Computed values

Q: What does r2SCAN+U+rVV10 shifted to the HSE06 gap give for MnH2Br6 (C2/c)?
A: The computed absorption threshold measured from the band-gap energy is 0.13 eV, the energy at which direct absorption first reaches 10 per micrometre is 1.28 eV, the direct contribution to the absorption coefficient at 589 nm is 19 per μm and the ideal solar conversion efficiency of a 0.5 micron thick PV cell without phonon-assisted absorption is 23.4 %.

Q: What does r²SCAN give for Dy2CdGe2 (P4/mbm)?
A: The dNN(Ge–Ge) is 2.49 Å, the Cd–Ge nearest-neighbor distance is 2.90 Å and the Dy–Ge nearest-neighbor distance is 2.93 Å.

Q: What does r²SCAN give for In12Ga3Sn (Pmmm)?
A: The ħω_p (intraband, unscreened) is 9.03 eV, the smallest eigenvalue of the unscreened plasma frequency tensor is 8.90 eV, the lowest volume plasmon energy Ep is 11.54 eV, the plasmonic figure of merit −ε′/ε″ at 633 nm is 2.3, the percentage of solar radiation absorbed by an opaque slab is 11 % and the light transmittance τv of a 10 nm layer is 13 %.

Experiment gives ZrMo2 (Fd-3m) a longitudinal speed of sound of 5733 m/s (C15 Laves, polycrystal, sample with 5% Mo, 0.7% porosity, ultrasonic pulse-echo) and a transverse speed of sound of 2762 m/s, or 2.762 km/s (C15 Laves, polycrystal, 0.7% porosity, sample contains 5% Mo, pulse-echo ultrasound).
Task: estimate the r²SCAN result for C15 ZrMo2 (Fd-3m) (remark: metallic, and in good metals electrons carry most of the heat).
Answer: κe (Wiedemann–Franz, 300 K) 56 W/m·K, Pugh's ratio B/G 3.24, speed of sound (longitudinal) 5.68 km s⁻¹, transverse sound velocity 2.66 km s⁻¹, average speed of sound 2.99 km s⁻¹, TD 338 K and amorphous limit of the lattice thermal conductivity 0.88 W/m·K

Task: estimate the r2SCAN+rVV10 result for K2LiTmCl6 (P2_1/c).
Answer: Li–Cl nearest-neighbor distance 2.54 Å, Tm–Cl nearest-neighbor distance 2.58 Å and K–Cl nearest-neighbor distance 3.12 Å

Q: What does r2SCAN+U give for Sr2YCr3O8 (P4/mmm)?
A: The enthalpy of formation is -2.83 eV per atom.

Task: estimate the r²SCAN result for Hf2NbZn (P4/mmm).
Answer: DOS(EF) 1.06 per eV per atom

Task: estimate the r²SCAN result for GdIr3B2 (P6/mmm).
Answer: optical reflectivity R at 450 nm 45 %, optical reflectivity R at 550 nm 47 %, optical reflectivity R at 633 nm 50 % and optical reflectivity R at 650 nm 51 %